Simulation summary

Ta2NbP in Cmcm / r2SCAN / reflectivity for light of wavelength 450 nm 52 % / reflectivity for light of wavelength 550 nm 53 % / reflectivity for light of wavelength 633 nm 56 % / reflectivity for light of wavelength 650 nm 56 %
tetragonal BaAg2SnGe in No. 129 / r2SCAN / reflectivity for light of wavelength 450 nm 41 % / reflectivity for light of wavelength 550 nm 39 % / reflectivity for light of wavelength 633 nm 50 % / reflectivity for light of wavelength 650 nm 51 %
orthorhombic HfPd6Au5 in No. 65 / r2SCAN / reflectivity for light of wavelength 450 nm 58 % / reflectivity for light of wavelength 550 nm 57 % / reflectivity for light of wavelength 633 nm 58 % / reflectivity for light of wavelength 650 nm 58 %
tetragonal Sr2Au4InSn3 in No. 115 / r2SCAN / reflectivity for light of wavelength 450 nm 49 % / reflectivity for light of wavelength 550 nm 55 % / reflectivity for light of wavelength 633 nm 60 % / reflectivity for light of wavelength 650 nm 60 %
Y6Mg23Si in Fm-3m / r2SCAN / reflectivity for light of wavelength 450 nm 72 % / reflectivity for light of wavelength 550 nm 67 % / reflectivity for light of wavelength 633 nm 65 % / reflectivity for light of wavelength 650 nm 64 %
ErMoC2 in Pnma / r2SCAN / reflectivity for light of wavelength 450 nm 47 % / reflectivity for light of wavelength 550 nm 48 % / reflectivity for light of wavelength 633 nm 50 % / reflectivity for light of wavelength 650 nm 51 %
tetragonal HfMn2Al5 in No. 139 / r2SCAN / reflectivity for light of wavelength 450 nm 53 % / reflectivity for light of wavelength 550 nm 53 % / reflectivity for light of wavelength 633 nm 56 % / reflectivity for light of wavelength 650 nm 56 %
cubic Cu2AgIn in No. 225 / r2SCAN / reflectivity for light of wavelength 450 nm 47 % / reflectivity for light of wavelength 550 nm 27 % / reflectivity for light of wavelength 633 nm 94 % / reflectivity for light of wavelength 650 nm 94 %
tetragonal YThPt6 in No. 123 / r2SCAN / reflectivity for light of wavelength 450 nm 61 % / reflectivity for light of wavelength 550 nm 62 % / reflectivity for light of wavelength 633 nm 55 % / reflectivity for light of wavelength 650 nm 54 %
tetragonal Cu2AsSe4 in No. 111 / r2SCAN / reflectivity for light of wavelength 450 nm 26 % / reflectivity for light of wavelength 550 nm 22 % / reflectivity for light of wavelength 633 nm 26 % / reflectivity for light of wavelength 650 nm 26 %
cubic Y12Cu6Al in No. 204 / r2SCAN / reflectivity for light of wavelength 450 nm 52 % / reflectivity for light of wavelength 550 nm 54 % / reflectivity for light of wavelength 633 nm 53 % / reflectivity for light of wavelength 650 nm 54 %
tetragonal Ti3PdN in No. 140 / r2SCAN / reflectivity for light of wavelength 450 nm 50 % / reflectivity for light of wavelength 550 nm 47 % / reflectivity for light of wavelength 633 nm 51 % / reflectivity for light of wavelength 650 nm 53 %